compound	symmetry	system	functional	result
rhombohedral lead tin telluride Pb₃SnTe₄	R-3m, rhombohedral	-	r2SCAN+rVV10	calculated energy gap 0.75 eV
monoclinic yttrium copper telluride Y₅CuTe₄	C2/m, monoclinic	temperature: 300	Boltzmann equation in r2SCAN+rVV10	mean relative phonon linewidth at 300 K (dispersion-corrected r2SCAN) 0.8 %; off-diagonal fraction κ_OD/κ_L at 300 K (BTE, r2SCAN) 4.20 %
HgPb4	R-3m	-	phonons alone in PBEsol, at 300 K	electron MFP at 300 K 4.8 nm
trigonal thallous tungstate	P-3m1, trigonal	-	DD-RSH-CAM with spin-orbit coupling	calculated energy gap 4.71 eV
hexagonal Ba₃(BO₃)As	P6₃/mmc, hexagonal	temperature: 300	hybrid DFT (HSE06)	κ_L along c at 300 K (HSE06, phonon BTE) 1.18 W m-1 K-1
diamond cubic elemental silicon	Fd-3m, cubic	-	DFT (LDA)	58.4 nm reflectivity calculated with time-dependent DFT 5.2 %; 30.4 nm reflectivity calculated with time-dependent DFT 0.17 %; TD-DFT optical penetration depth δ_p at λ = 58.4 nm 107.3 nm; TD-DFT optical penetration depth δ_p at λ = 30.4 nm 228.9 nm
PdV2O6	P-1	-	r2SCAN+U	G 45 GPa; Young's modulus 113 GPa
tetragonal mercury indium telluride HgIn₄Te₃	I4/mcm, tetragonal	-	r2SCAN+rVV10	G 15 GPa; Young's modulus 40 GPa
monoclinic potassium zirconium telluride K₂ZrTe₃	P2₁/c, monoclinic	-	r2SCAN+rVV10	magnetic moment 0.00 μB per atom
monoclinic ordered Zr₀.₇₅Ti₀.₂₅GeO₃	Pm, monoclinic	-	r2SCANh	magnetic moment 0.00 μB per atom
trigonal Hf₆CN₂	P-31m, trigonal	-	DFT (r2SCAN)	average volume per atom 15.8 Å3/atom
rhombohedral AgAlSiO₄	R3c, rhombohedral	-	DFT (r2SCAN)	formation energy per atom -2.47 eV per atom